{"compound": "AlGaIn₂O₆", "space_group": "Cm", "system": "neutral Al-on-In antisite defect (Al_{In}) (7-fold site), 30 atoms/cell", "method": "DFT-PBEsol", "mean outward NN displacement Δr around the defect [angstrom]": -0.118, "maximum change in position of a host atom [angstrom]": 0.254}
{"compound": "Ni₃RuSi₈", "space_group": "Pm-3m", "system": "neutral vacant Ni site (Va_{Ni}), 24 atoms/cell", "method": "DFT-PBE", "mean outward NN displacement Δr around the defect [angstrom]": -0.006, "maximum change in position of a host atom [angstrom]": 0.339}
{"compound": "AlB2-type MnB2", "space_group": "P6/mmm", "system": "neutral B vacancy, 24-atom cell", "method": "DFT-PBE", "mean outward NN displacement Δr around the defect [angstrom]": -0.042, "maximum change in position of a host atom [angstrom]": 0.042}
{"compound": "Al₈BaSr", "space_group": "C2/m", "system": "neutral vacant Al site (Va_{Al}) (site 2 of 3), 30 atoms/cell", "method": "DFT-PBE", "mean outward NN displacement Δr around the defect [angstrom]": -0.109, "maximum change in position of a host atom [angstrom]": 0.216}
{"compound": "SnGe", "space_group": "R-3m", "system": "neutral Sn-on-Ge antisite, 28-atom cell", "method": "DFT-PBE", "mean outward NN displacement Δr around the defect [angstrom]": 0.133, "maximum change in position of a host atom [angstrom]": 0.137}
{"compound": "Al₄GaInN₆", "space_group": "P3m1", "system": "neutral vacant Al site (Va_{Al}) (site 3 of 4), 36 atoms/cell", "method": "DFT-PBE", "mean outward NN displacement Δr around the defect [angstrom]": 0.298, "maximum change in position of a host atom [angstrom]": 0.316}
{"compound": "MoS₄W", "space_group": "P-6m2", "system": "neutral vacant W site (Va_{W}), +3% biaxial strain in the (0001) plane, 24-atom supercell", "method": "PBE+D3(BJ)", "mean outward NN displacement Δr around the defect [angstrom]": 0.038, "maximum change in position of a host atom [angstrom]": 0.085}
{"compound": "Pt₂SSe₃", "space_group": "P3m1", "system": "neutral vacant Se site (Va_{Se}) (site 1 of 3), 24 atoms/cell", "method": "PBE+D3(BJ)", "mean outward NN displacement Δr around the defect [angstrom]": -0.011, "maximum change in position of a host atom [angstrom]": 0.072}
{"compound": "O₄TaY", "space_group": "P2₁", "system": "neutral vacant Y site (Va_{Y}), 24 atoms/cell", "method": "DFT-PBE", "mean outward NN displacement Δr around the defect [angstrom]": 0.200, "maximum change in position of a host atom [angstrom]": 0.932}
{"compound": "Co₄GeSi₃", "space_group": "R3", "system": "neutral vacant Ge site (Va_{Ge}), 32 atoms/cell", "method": "DFT-PBE", "mean outward NN displacement Δr around the defect [angstrom]": -0.051, "maximum change in position of a host atom [angstrom]": 0.124}
{"compound": "6H-CSi", "system": "neutral vacant C site (Va_{C}) (site 1 of 3), 48 atoms/cell", "method": "DFT-PBEsol", "mean outward NN displacement Δr around the defect [angstrom]": 0.035, "maximum change in position of a host atom [angstrom]": 0.060}
{"compound": "Ge₃Sn", "space_group": "P6₃mc", "system": "neutral vacant Ge site (Va_{Ge}) (next to 3 Ge and 1 Sn), 32 atoms/cell", "method": "DFT-PBEsol", "mean outward NN displacement Δr around the defect [angstrom]": -0.517, "maximum change in position of a host atom [angstrom]": 2.015}
{"compound": "Se₅Te", "space_group": "P1", "system": "neutral vacant Se site (Va_{Se}) (site 5 of 5), 30 atoms/cell", "method": "DFT-PBEsol", "mean outward NN displacement Δr around the defect [angstrom]": -0.166, "maximum change in position of a host atom [angstrom]": 0.230}
{"compound": "TiNbAl6", "space_group": "C2/m", "system": "neutral Al vacancy (next to 8 Al, 3 Nb and 1 Ti), 24-atom cell", "method": "DFT-PBE", "mean outward NN displacement Δr around the defect [angstrom]": -0.045, "maximum change in position of a host atom [angstrom]": 0.149}
{"compound": "C₂HfZr", "space_group": "P4/mmm", "system": "neutral vacant Zr site (Va_{Zr}), 32 atoms/cell", "method": "DFT-PBE", "mean outward NN displacement Δr around the defect [angstrom]": 0.090, "maximum change in position of a host atom [angstrom]": 0.093}
{"compound": "CdMgO₈W₂", "space_group": "P2", "system": "neutral Mg-on-W antisite defect (Mg_{W}) (4-fold site), 24 atoms/cell", "method": "DFT-PBE", "mean outward NN displacement Δr around the defect [angstrom]": 0.135, "maximum change in position of a host atom [angstrom]": 0.155}
{"compound": "AsGa₃InSb₃", "space_group": "Amm2", "system": "neutral vacant Ga site (Va_{Ga}) (next to 2 As and 2 Sb), 32 atoms/cell", "method": "DFT-r2SCAN", "mean outward NN displacement Δr around the defect [angstrom]": -0.126, "maximum change in position of a host atom [angstrom]": 0.265}
{"compound": "Sb2Te3", "space_group": "Pnma", "system": "neutral Sb vacancy (6-fold site), 40-atom cell", "method": "PBE+D3(BJ)", "mean outward NN displacement Δr around the defect [angstrom]": -0.242, "maximum change in position of a host atom [angstrom]": 1.288}
{"compound": "Ge₂HfO₈Zr", "space_group": "I-4", "system": "neutral vacant Ge site (Va_{Ge}) (site 2 of 2), 24 atoms/cell", "method": "DFT-r2SCAN", "mean outward NN displacement Δr around the defect [angstrom]": 0.126, "maximum change in position of a host atom [angstrom]": 0.135}
{"compound": "Cd₆S₃Se₂Te", "space_group": "Cm", "system": "neutral vacant Cd site (Va_{Cd}) (site 6 of 6), 36 atoms/cell", "method": "DFT-r2SCAN", "mean outward NN displacement Δr around the defect [angstrom]": -0.066, "maximum change in position of a host atom [angstrom]": 0.175}
{"compound": "RuIr2VO8", "space_group": "Cmm2", "system": "neutral O vacancy (site 3 of 4), 24-atom cell", "method": "DFT-PBE", "mean outward NN displacement Δr around the defect [angstrom]": -0.147, "maximum change in position of a host atom [angstrom]": 0.234}
{"compound": "MoNbSe₄", "space_group": "Cm", "system": "neutral Nb-on-Mo antisite defect (Nb_{Mo}), 36 atoms/cell", "method": "PBE+D3(BJ)", "mean outward NN displacement Δr around the defect [angstrom]": 0.035, "maximum change in position of a host atom [angstrom]": 0.079}
{"compound": "Co₂NiS₄", "space_group": "I4₁/amd", "system": "neutral Co-on-Ni antisite defect (Co_{Ni}), 28 atoms/cell", "method": "DFT-PBE", "mean outward NN displacement Δr around the defect [angstrom]": -0.038, "maximum change in position of a host atom [angstrom]": 0.038}
{"compound": "AlGaP₂", "space_group": "R3m", "system": "neutral Al-on-Ga antisite defect (Al_{Ga}), 28 atoms/cell", "method": "DFT-PBEsol", "mean outward NN displacement Δr around the defect [angstrom]": 0.006, "maximum change in position of a host atom [angstrom]": 0.006}
{"compound": "AlCrFe₂", "space_group": "Fm-3m", "system": "neutral vacant Cr site (Va_{Cr}), 32 atoms/cell", "method": "DFT-PBEsol", "mean outward NN displacement Δr around the defect [angstrom]": 0.065, "maximum change in position of a host atom [angstrom]": 0.065}
{"compound": "AlAs₈Ga₄In₃", "space_group": "Pm", "system": "neutral Al-on-Ga antisite defect (Al_{Ga}) (site 4 of 4), 32 atoms/cell", "method": "DFT-PBE", "mean outward NN displacement Δr around the defect [angstrom]": -0.009, "maximum change in position of a host atom [angstrom]": 0.013}
{"compound": "GaAl2As3", "space_group": "C2/m", "system": "neutral As-on-Al antisite, 30-atom cell", "method": "DFT-PBEsol", "mean outward NN displacement Δr around the defect [angstrom]": 0.043, "maximum change in position of a host atom [angstrom]": 0.110}
{"compound": "Mo₃Te₈W", "space_group": "Pmm2", "system": "neutral vacant Mo site (Va_{Mo}) (site 3 of 3), 24 atoms/cell", "method": "rev-vdW-DF2", "mean outward NN displacement Δr around the defect [angstrom]": -0.077, "maximum change in position of a host atom [angstrom]": 0.247}
{"compound": "BaO₆SrTi₂", "space_group": "P4/mmm", "system": "neutral vacant Ti site (Va_{Ti}), 30 atoms/cell", "method": "DFT-PBE", "mean outward NN displacement Δr around the defect [angstrom]": 0.141, "maximum change in position of a host atom [angstrom]": 0.227}
{"compound": "Ag₃In₃Mg₂", "space_group": "P-6m2", "system": "neutral vacant Mg site (Va_{Mg}) (site 1 of 2), 24 atoms/cell", "method": "DFT-PBE", "mean outward NN displacement Δr around the defect [angstrom]": -0.027, "maximum change in position of a host atom [angstrom]": 0.325}
{"compound": "AlLaO₃", "space_group": "Cmcm", "system": "neutral vacant Al site (Va_{Al}) (site 1 of 2), 30 atoms/cell", "method": "DFT-PBEsol", "mean outward NN displacement Δr around the defect [angstrom]": 0.059, "maximum change in position of a host atom [angstrom]": 0.174}
{"compound": "Bi₂GeSb₂Te₇", "space_group": "P3m1", "system": "neutral vacant Sb site (Va_{Sb}) (site 2 of 2), 36 atoms/cell", "method": "rVV10", "mean outward NN displacement Δr around the defect [angstrom]": -0.025, "maximum change in position of a host atom [angstrom]": 0.216}